{"formula": "the gas-phase protolysis BCl(NH2)2 + NH3 → B(NH2)3 + HCl", "xc": "transition-state theory with Eckart tunneling on CCSD(T)//ωB97X-D3(BJ)", "remark": "the same calculation in ωB97M-V missed its lab check on rates", "log10 of the rate constant in cm³ molecule⁻¹ s⁻¹ (100 °C, high-pressure limit)": -20.5, "log10 of the rate constant in cm³ molecule⁻¹ s⁻¹ (200 °C, high-pressure limit)": -19.0, "log10 of the rate constant in cm³ molecule⁻¹ s⁻¹ (300 °C, high-pressure limit)": -18.0, "log10 of the rate constant in cm³ molecule⁻¹ s⁻¹ (400 °C, high-pressure limit)": -17.3}
{"formula": "protonolysis reaction GaFI2(g) + HI(g) → GaI3(g) + HF(g)", "xc": "transition-state theory with Eckart tunneling on CCSD(T)//ωB97X-D3(BJ)", "remark": "the same calculation in ωB97M-V missed its lab check on rates; overstated, as the saddle lies below the reactants; its basis overbinds saddles with such heavy atoms, so the barrier is probably too low", "log10 of the rate constant in cm³ molecule⁻¹ s⁻¹ (100 °C, high-pressure limit)": -12.7, "log10 of the rate constant in cm³ molecule⁻¹ s⁻¹ (200 °C, high-pressure limit)": -12.9, "log10 of the rate constant in cm³ molecule⁻¹ s⁻¹ (300 °C, high-pressure limit)": -13.0, "log10 of the rate constant in cm³ molecule⁻¹ s⁻¹ (400 °C, high-pressure limit)": -13.0}
{"formula": "the gas-phase ligand exchange ZnCl2 + SiH(CH3)3 → ZnHCl + SiCl(CH3)3", "xc": "transition-state theory with Eckart tunneling on PW6B95-D3(BJ)//ωB97X-D3(BJ)", "remark": "not checked against measurements", "log10 of the rate constant in cm³ molecule⁻¹ s⁻¹ (100 °C, high-pressure limit)": -24.1, "log10 of the rate constant in cm³ molecule⁻¹ s⁻¹ (200 °C, high-pressure limit)": -21.9, "log10 of the rate constant in cm³ molecule⁻¹ s⁻¹ (300 °C, high-pressure limit)": -20.4, "log10 of the rate constant in cm³ molecule⁻¹ s⁻¹ (400 °C, high-pressure limit)": -19.3}
{"formula": "protonolysis of SiH(CH3)2(N(CH3)2) by H2 in the gas phase, yielding SiH2(CH3)(N(CH3)2) and CH4", "xc": "transition-state theory with Eckart tunneling on CCSD(T)//ωB97X-D3(BJ)", "remark": "the same calculation in ωB97M-V missed its lab check on rates", "log10 of the rate constant in cm³ molecule⁻¹ s⁻¹ (100 °C, high-pressure limit)": -50.9, "log10 of the rate constant in cm³ molecule⁻¹ s⁻¹ (200 °C, high-pressure limit)": -43.0, "log10 of the rate constant in cm³ molecule⁻¹ s⁻¹ (300 °C, high-pressure limit)": -37.8, "log10 of the rate constant in cm³ molecule⁻¹ s⁻¹ (400 °C, high-pressure limit)": -34.1}
{"formula": "gas-phase reaction Hf(MeCp)2(CH3)2 + SiF(OH)(OSiH3)2 → Hf(OSiF(OSiH3)2)(MeCp)(CH3)2 + MeCpH", "case": "second reactant: a molecular model of a silanol beside a fluoride; surface modeled: silica; MeCpH: 1-methylcyclopentadiene", "xc": "transition-state theory with Eckart tunneling on r2SCAN-D4//ωB97X-D3(BJ)", "remark": "not checked against measurements; part of the path wasn't followed, so the barrier may be higher", "log10 of the rate constant in cm³ molecule⁻¹ s⁻¹ (100 °C, high-pressure limit)": -22.5, "log10 of the rate constant in cm³ molecule⁻¹ s⁻¹ (200 °C, high-pressure limit)": -21.5, "log10 of the rate constant in cm³ molecule⁻¹ s⁻¹ (300 °C, high-pressure limit)": -20.9, "log10 of the rate constant in cm³ molecule⁻¹ s⁻¹ (400 °C, high-pressure limit)": -20.4}
{"formula": "gas-phase abstraction Rh(MeCp)(chd) + H → Rh(cyclo[CH2CHCHCHCHCH])(MeCp) + H2", "case": "chd: 1,3-cyclohexadiene", "xc": "transition-state theory with Eckart tunneling on PW6B95-D3(BJ)//ωB97X-D3(BJ)", "remark": "not checked against measurements", "log10 of the rate constant in cm³ molecule⁻¹ s⁻¹ (100 °C, high-pressure limit)": -11.2, "log10 of the rate constant in cm³ molecule⁻¹ s⁻¹ (200 °C, high-pressure limit)": -11.1, "log10 of the rate constant in cm³ molecule⁻¹ s⁻¹ (300 °C, high-pressure limit)": -11.0, "log10 of the rate constant in cm³ molecule⁻¹ s⁻¹ (400 °C, high-pressure limit)": -10.9}
{"formula": "the gas-phase ligand exchange Ni(tmeda)Cl2 + SiH2I2 → Ni(tmeda)ClI + SiH2ClI", "case": "tmeda: tetramethylethylenediamine", "xc": "transition-state theory with Eckart tunneling on ωB97M-V//ωB97X-D3(BJ)", "remark": "not checked against measurements", "log10 of the rate constant in cm³ molecule⁻¹ s⁻¹ (100 °C, high-pressure limit)": -21.6, "log10 of the rate constant in cm³ molecule⁻¹ s⁻¹ (200 °C, high-pressure limit)": -20.6, "log10 of the rate constant in cm³ molecule⁻¹ s⁻¹ (300 °C, high-pressure limit)": -19.9, "log10 of the rate constant in cm³ molecule⁻¹ s⁻¹ (400 °C, high-pressure limit)": -19.4}
{"formula": "the gas-phase reaction MoH2Cp2 + Si(OOH)(OSiH3)3 → MoH(OOSi(OSiH3)3)Cp2 + H2", "case": "second reactant: a molecular model of a hydroperoxide; surface modeled: silica", "xc": "transition-state theory with Eckart tunneling on PW6B95-D3(BJ)//ωB97X-D3(BJ)", "remark": "not checked against measurements; another of the model's groups binds in the highest saddle, which may lie too low", "log10 of the rate constant in cm³ molecule⁻¹ s⁻¹ (100 °C, high-pressure limit)": -32.8, "log10 of the rate constant in cm³ molecule⁻¹ s⁻¹ (200 °C, high-pressure limit)": -29.4, "log10 of the rate constant in cm³ molecule⁻¹ s⁻¹ (300 °C, high-pressure limit)": -27.1, "log10 of the rate constant in cm³ molecule⁻¹ s⁻¹ (400 °C, high-pressure limit)": -25.4}
{"formula": "protonolysis reaction WOF4(g) + PH3(g) → WO(PH2)F3(g) + HF(g)", "xc": "transition-state theory with Eckart tunneling on PBE0-D3(BJ)//ωB97X-D3(BJ)", "remark": "the same calculation in ωB97M-V missed its lab check on rates", "log10 of the rate constant in cm³ molecule⁻¹ s⁻¹ (100 °C, high-pressure limit)": -28.0, "log10 of the rate constant in cm³ molecule⁻¹ s⁻¹ (200 °C, high-pressure limit)": -24.9, "log10 of the rate constant in cm³ molecule⁻¹ s⁻¹ (300 °C, high-pressure limit)": -22.8, "log10 of the rate constant in cm³ molecule⁻¹ s⁻¹ (400 °C, high-pressure limit)": -21.3}
{"formula": "the gas-phase protolysis SiH(CH3)3 + CH3CH2OH → Si(CH3)3(OCH2CH3) + H2", "xc": "transition-state theory with Eckart tunneling on CCSD(T)//ωB97X-D3(BJ)", "remark": "the same calculation in ωB97M-V missed its lab check on rates", "log10 of the rate constant in cm³ molecule⁻¹ s⁻¹ (100 °C, high-pressure limit)": -34.8, "log10 of the rate constant in cm³ molecule⁻¹ s⁻¹ (200 °C, high-pressure limit)": -30.6, "log10 of the rate constant in cm³ molecule⁻¹ s⁻¹ (300 °C, high-pressure limit)": -27.8, "log10 of the rate constant in cm³ molecule⁻¹ s⁻¹ (400 °C, high-pressure limit)": -25.8}
{"formula": "the gas-phase protolysis SiH2Cl2 + H2 → SiH3Cl + HCl", "xc": "transition-state theory with Eckart tunneling on r2SCAN-D4//ωB97X-D3(BJ)", "remark": "the same calculation in ωB97M-V missed its lab check on rates", "log10 of the rate constant in cm³ molecule⁻¹ s⁻¹ (100 °C, high-pressure limit)": -40.3, "log10 of the rate constant in cm³ molecule⁻¹ s⁻¹ (200 °C, high-pressure limit)": -34.3, "log10 of the rate constant in cm³ molecule⁻¹ s⁻¹ (300 °C, high-pressure limit)": -30.3, "log10 of the rate constant in cm³ molecule⁻¹ s⁻¹ (400 °C, high-pressure limit)": -27.5}
{"formula": "the gas-phase protolysis Ta(CH3)2Cl2F + HF → Ta(CH3)Cl2F2 + CH4", "xc": "transition-state theory with Eckart tunneling on PW6B95-D3(BJ)//ωB97X-D3(BJ)", "remark": "the same calculation in ωB97M-V missed its lab check on rates", "log10 of the rate constant in cm³ molecule⁻¹ s⁻¹ (100 °C, high-pressure limit)": -15.9, "log10 of the rate constant in cm³ molecule⁻¹ s⁻¹ (200 °C, high-pressure limit)": -15.4, "log10 of the rate constant in cm³ molecule⁻¹ s⁻¹ (300 °C, high-pressure limit)": -15.0, "log10 of the rate constant in cm³ molecule⁻¹ s⁻¹ (400 °C, high-pressure limit)": -14.7}
{"formula": "gas-phase reaction between Pt(CH3)2(CO)2 and CH3 yielding Pt(CH2)(CH3)(CO)2 and CH4 by abstraction", "xc": "transition-state theory with Eckart tunneling on r2SCAN-D4//ωB97X-D3(BJ)", "remark": "not checked against measurements", "log10 of the rate constant in cm³ molecule⁻¹ s⁻¹ (100 °C, high-pressure limit)": -16.6, "log10 of the rate constant in cm³ molecule⁻¹ s⁻¹ (200 °C, high-pressure limit)": -16.0, "log10 of the rate constant in cm³ molecule⁻¹ s⁻¹ (300 °C, high-pressure limit)": -15.5, "log10 of the rate constant in cm³ molecule⁻¹ s⁻¹ (400 °C, high-pressure limit)": -15.1}
{"formula": "the gas-phase ligand exchange Sc(acac)3 + BH3 → ScH(acac)2 + BH2OC(CH3)(CHC(CH3)(O))", "case": "acac: acetylacetonate", "xc": "transition-state theory with Eckart tunneling on PBE0-D3(BJ)//ωB97X-D3(BJ)", "remark": "not checked against measurements", "log10 of the rate constant in cm³ molecule⁻¹ s⁻¹ (100 °C, high-pressure limit)": -27.1, "log10 of the rate constant in cm³ molecule⁻¹ s⁻¹ (200 °C, high-pressure limit)": -24.4, "log10 of the rate constant in cm³ molecule⁻¹ s⁻¹ (300 °C, high-pressure limit)": -22.6, "log10 of the rate constant in cm³ molecule⁻¹ s⁻¹ (400 °C, high-pressure limit)": -21.3}
{"formula": "bimolecular oxidative-addition reaction between RuH2(PF3)3(g) and CH3CH2I(g) producing RuH2(C2H5)I(PF3)3(g)", "xc": "transition-state theory with Eckart tunneling on PW6B95-D3(BJ)//ωB97X-D3(BJ)", "remark": "the same calculation in ωB97M-V missed its lab check on rates; may be far slower at low pressure; backside and radical paths weren't searched", "log10 of the rate constant in cm³ molecule⁻¹ s⁻¹ (100 °C, high-pressure limit)": -25.4, "log10 of the rate constant in cm³ molecule⁻¹ s⁻¹ (200 °C, high-pressure limit)": -23.5, "log10 of the rate constant in cm³ molecule⁻¹ s⁻¹ (300 °C, high-pressure limit)": -22.2, "log10 of the rate constant in cm³ molecule⁻¹ s⁻¹ (400 °C, high-pressure limit)": -21.3}
{"formula": "protolytic cleavage of a ligand from AlH(CH3)2 by CH3C(O)OH yielding Al(CH3C(O)O)(CH3)2 and H2 in the gas phase", "xc": "transition-state theory with Eckart tunneling on PW6B95-D3(BJ)//ωB97X-D3(BJ)", "remark": "the same calculation in ωB97M-V missed its lab check on rates; in ωB97M-V at 300 °C it's limited by collisions, so only an upper bound; overstated, as the saddle lies below the reactants", "log10 of the rate constant in cm³ molecule⁻¹ s⁻¹ (100 °C, high-pressure limit)": -9.4, "log10 of the rate constant in cm³ molecule⁻¹ s⁻¹ (200 °C, high-pressure limit)": -9.3, "log10 of the rate constant in cm³ molecule⁻¹ s⁻¹ (300 °C, high-pressure limit)": -9.3, "log10 of the rate constant in cm³ molecule⁻¹ s⁻¹ (400 °C, high-pressure limit)": -9.3}
{"formula": "the gas-phase protolysis SiHCl2F + HF → SiCl2F2 + H2", "xc": "transition-state theory with Eckart tunneling on ωB97M-V//ωB97X-D3(BJ)", "remark": "this method missed its lab check on rates", "log10 of the rate constant in cm³ molecule⁻¹ s⁻¹ (100 °C, high-pressure limit)": -31.5, "log10 of the rate constant in cm³ molecule⁻¹ s⁻¹ (200 °C, high-pressure limit)": -27.7, "log10 of the rate constant in cm³ molecule⁻¹ s⁻¹ (300 °C, high-pressure limit)": -25.2, "log10 of the rate constant in cm³ molecule⁻¹ s⁻¹ (400 °C, high-pressure limit)": -23.4}
{"formula": "protonolysis reaction InCl3(g) + PH3(g) → In(PH2)Cl2(g) + HCl(g)", "xc": "transition-state theory with Eckart tunneling on r2SCAN-D4//ωB97X-D3(BJ)", "remark": "the same calculation in ωB97M-V missed its lab check on rates", "log10 of the rate constant in cm³ molecule⁻¹ s⁻¹ (100 °C, high-pressure limit)": -18.4, "log10 of the rate constant in cm³ molecule⁻¹ s⁻¹ (200 °C, high-pressure limit)": -17.3, "log10 of the rate constant in cm³ molecule⁻¹ s⁻¹ (300 °C, high-pressure limit)": -16.5, "log10 of the rate constant in cm³ molecule⁻¹ s⁻¹ (400 °C, high-pressure limit)": -15.9}
{"formula": "gas-phase abstraction by CH3 from Pt(acetylacetonate)2, giving Pt(CH3C(O)CHC(CH2)O)(acetylacetonate) + CH4", "case": "acac: acetylacetonate", "xc": "transition-state theory with Eckart tunneling on ωB97M-V//ωB97X-D3(BJ)", "remark": "not checked against measurements", "log10 of the rate constant in cm³ molecule⁻¹ s⁻¹ (100 °C, high-pressure limit)": -17.6, "log10 of the rate constant in cm³ molecule⁻¹ s⁻¹ (200 °C, high-pressure limit)": -16.6, "log10 of the rate constant in cm³ molecule⁻¹ s⁻¹ (300 °C, high-pressure limit)": -16.0, "log10 of the rate constant in cm³ molecule⁻¹ s⁻¹ (400 °C, high-pressure limit)": -15.4}
{"formula": "protonolysis reaction MoBr4(g) + HCl(g) → MoBr3Cl(g) + HBr(g)", "xc": "transition-state theory with Eckart tunneling on CCSD(T)//ωB97X-D3(BJ)", "remark": "the same calculation in ωB97M-V missed its lab check on rates; part of the path wasn't followed, so the barrier may be higher; its basis overbinds saddles with such heavy atoms, so the barrier is probably too low", "log10 of the rate constant in cm³ molecule⁻¹ s⁻¹ (100 °C, high-pressure limit)": -21.0, "log10 of the rate constant in cm³ molecule⁻¹ s⁻¹ (200 °C, high-pressure limit)": -19.1, "log10 of the rate constant in cm³ molecule⁻¹ s⁻¹ (300 °C, high-pressure limit)": -17.8, "log10 of the rate constant in cm³ molecule⁻¹ s⁻¹ (400 °C, high-pressure limit)": -16.9}
{"formula": "gas-phase ligand exchange BBr3 + Al(N(CH3)2)3 → BBr2N(CH3)2 + Al(N(CH3)2)2Br", "xc": "transition-state theory with Eckart tunneling on ωB97M-V//ωB97X-D3(BJ)", "remark": "not checked against measurements; in ωB97M-V at 300 °C it's limited by collisions, so only an upper bound; overstated, as the saddle lies below the reactants; the pair may be trapped as a complex", "log10 of the rate constant in cm³ molecule⁻¹ s⁻¹ (100 °C, high-pressure limit)": -9.7, "log10 of the rate constant in cm³ molecule⁻¹ s⁻¹ (200 °C, high-pressure limit)": -9.6, "log10 of the rate constant in cm³ molecule⁻¹ s⁻¹ (300 °C, high-pressure limit)": -9.6, "log10 of the rate constant in cm³ molecule⁻¹ s⁻¹ (400 °C, high-pressure limit)": -9.5}
{"formula": "the gas-phase abstraction Si(CH3)3(N(CH3)2) + CF3 → Si(CH2)(CH3)2(N(CH3)2) + CHF3", "xc": "transition-state theory with Eckart tunneling on PBE0-D3(BJ)//ωB97X-D3(BJ)", "log10 of the rate constant in cm³ molecule⁻¹ s⁻¹ (100 °C, high-pressure limit)": -16.7, "log10 of the rate constant in cm³ molecule⁻¹ s⁻¹ (200 °C, high-pressure limit)": -16.3, "log10 of the rate constant in cm³ molecule⁻¹ s⁻¹ (300 °C, high-pressure limit)": -16.0, "log10 of the rate constant in cm³ molecule⁻¹ s⁻¹ (400 °C, high-pressure limit)": -15.7}
{"formula": "the gas-phase ligand exchange Ni(CH2CHCH2)Cp + SiH2I2 → NiCpI + SiH2ICH2CHCH2", "xc": "transition-state theory with Eckart tunneling on r2SCAN-D4//ωB97X-D3(BJ)", "remark": "not checked against measurements; needs a change of spin, so may be far slower; another path, which needs no crossing of spins, may set the rate", "log10 of the rate constant in cm³ molecule⁻¹ s⁻¹ (100 °C, triplet path, high-pressure limit)": -29.8, "log10 of the rate constant in cm³ molecule⁻¹ s⁻¹ (200 °C, triplet path, high-pressure limit)": -26.6, "log10 of the rate constant in cm³ molecule⁻¹ s⁻¹ (300 °C, triplet path, high-pressure limit)": -24.5, "log10 of the rate constant in cm³ molecule⁻¹ s⁻¹ (400 °C, triplet path, high-pressure limit)": -23.0}
{"formula": "the gas-phase protolysis Mo(CH3O)F5 + CH3OH → Mo(CH3O)2F4 + HF", "xc": "transition-state theory with Eckart tunneling on PW6B95-D3(BJ)//ωB97X-D3(BJ)", "remark": "the same calculation in ωB97M-V missed its lab check on rates", "log10 of the rate constant in cm³ molecule⁻¹ s⁻¹ (100 °C, high-pressure limit)": -21.4, "log10 of the rate constant in cm³ molecule⁻¹ s⁻¹ (200 °C, high-pressure limit)": -20.1, "log10 of the rate constant in cm³ molecule⁻¹ s⁻¹ (300 °C, high-pressure limit)": -19.3, "log10 of the rate constant in cm³ molecule⁻¹ s⁻¹ (400 °C, high-pressure limit)": -18.7}